pristine palladium (111) substrate, C atom (in CH3Ga; bonded to 3 H and Ga) of reacted GaMe3 (split into CH3Ga (on Pd) and 2 × CH3 (on Pd)), adsorbed at an areal density of 0.95/nm² | r²SCAN ΔSCF on r²SCAN+rVV10 geometries (remark: its lab check passed, but had no case like this; other products may be lower) | core-level C 1s binding energy (from the Fermi level, calibrated to one measured line): 283.56 eV
tetragonal SrTiO3 (I4/mcm, no. 140), Os_Ti defect, charge 0, spin 1, about C1 symmetry, nucleus: O with 1 Ti at 1.93 Å, 1 Os at 1.99 Å and 3 Sr at 2.67 to 2.81 Å, 1.99 Å from the atom with the most spin | r²SCAN on HSE06 geometries (remark: some of the distortion may be the host's own; in a test radical the isotropic part was over 25% off the all-electron value) | isotropic ¹⁷O hyperfine coupling a: -3.19 MHz | axial ¹⁷O hyperfine coupling b (A∥ = a + 2b): -3.51 MHz
Si vacancy decorated with 3 H atoms near the interface of Si4O5N2 on Si(001), located in Si, interface 1 at a distance of 1.0 Å | TASK (remark: one site in one model; one charge is only metastable; includes a wider rearrangement of the stack; its depth differs with its charge; the same calculation in HSE06 missed its lab check) | transition level above valence band of Si (+3/+2): -1.74 eV
rutile SnO2 (P42/mnm), Mn on Sn's site, charge -1, spin 2, about C2h symmetry, nucleus: Sn with 6 O at 2.04 to 2.08 Å, 3.69 Å from the atom with the most spin, mean of 4 alike | r²SCAN on HSE06 geometries (remark: the isotropic part lacks core polarization) | isotropic ¹¹⁹Sn hyperfine coupling a: -46.9 MHz | axial ¹¹⁹Sn hyperfine coupling b (A∥ = a + 2b): -1.05 MHz
dissociative electron attachment to gas-phase WF4Cl2 yielding F⁻ and WF3Cl2 | CCSD(T)//ωB97X-D3(BJ) (remark: not checked against measurements; some of this molecule's thresholds have a large triples correction) | thermochemical threshold energy at 0 K: 1.00 eV
gas-phase DI process e⁻ + Cr(CO)4(NH3) → 2e⁻ + Cr(CO)4⁺ + NH3 | B2GP-PLYP-D3(BJ)//ωB97X-D3(BJ) (remark: not checked against measurements; a ground state's spin is unsure) | thermochemical threshold energy at 0 K: 9.48 eV
the reaction SiH2I2* → SiH2I* + I* on Co/Si-terminated CoSi(100) precovered with 3.2 Me-amd per nm², 1.56 nm² cell, Me-amd: N,N'-dimethylacetamidinate | r²SCAN+rVV10//rev-vdW-DF2 (remark: the same calculation in rev-vdW-DF2 missed its lab check on clean surfaces' barriers; it may split as it lands; the layer has a lower arrangement that the search missed; the saddle has no imaginary mode on a rigid slab; the saddle is mainly another motion than the bond's breaking; the slab's lower magnetic state isn't used) | activation barrier from the adsorbed reactant: 0.36 eV
GaN (P6_3mc, no. 186), interstitial Mg at the threading edge (a-type) dislocation, Burgers vector 1/3⟨11-20⟩, line along [0001], glide plane (1-100), core structure: 8 ring, one defect per 10.4 Å of line | HSE06 on r²SCAN geometries (remark: not checked against measurements) | most stable charge state (at the core, Fermi level at mid-gap): 1 e | transition level above the bulk valence band (+2/+1, at the core): 1.58 eV | transition level above the bulk valence band (+1/0, at the core): 1.66 eV